Simulation summary

[r2SCAN] KEuMo2O8 in P-1, T = 600 K: median MFP of heat-carrying phonons = 3.6 nm, median velocity of the phonons responsible for heat conduction = 2.0 km s⁻¹, median relaxation time of heat-carrying phonons = 1.6 ps
[r2SCAN+U] YMnTeO6 in C2/c, T = 300 K: median MFP of heat-carrying phonons = 36 nm, median velocity of the phonons responsible for heat conduction = 3.3 km s⁻¹, median relaxation time of heat-carrying phonons = 10 ps
[r2SCAN+rVV10] Sr2Bi2Te5 in P-3m1, T = 300 K: median MFP of heat-carrying phonons = 21 nm, median velocity of the phonons responsible for heat conduction = 1.3 km s⁻¹, median relaxation time of heat-carrying phonons = 14 ps
[r2SCAN] YGaTeO6 in P-31c, T = 600 K: median MFP of heat-carrying phonons = 24 nm, median velocity of the phonons responsible for heat conduction = 3.4 km s⁻¹, median relaxation time of heat-carrying phonons = 5.8 ps
[r2SCAN+U] FeTiSbO6 in P42nm, T = 300 K: median MFP of heat-carrying phonons = 52 nm, median velocity of the phonons responsible for heat conduction = 4.1 km s⁻¹, median relaxation time of heat-carrying phonons = 12 ps
[r2SCAN] Dy3ReO7 in C2221, T = 600 K: median MFP of heat-carrying phonons = 12 nm, median velocity of the phonons responsible for heat conduction = 2.6 km s⁻¹, median relaxation time of heat-carrying phonons = 4.0 ps
[r2SCAN] Ba7Ti2Nb4O21 in R-3m, T = 300 K: median MFP of heat-carrying phonons = 28 nm, median velocity of the phonons responsible for heat conduction = 2.7 km s⁻¹, median relaxation time of heat-carrying phonons = 8.0 ps
[r2SCAN+U] SnVO(PO4) in P-1, at 300 K: median MFP of heat-carrying phonons = 12 nm, median velocity of the phonons responsible for heat conduction = 2.5 km s⁻¹, median relaxation time of heat-carrying phonons = 4.3 ps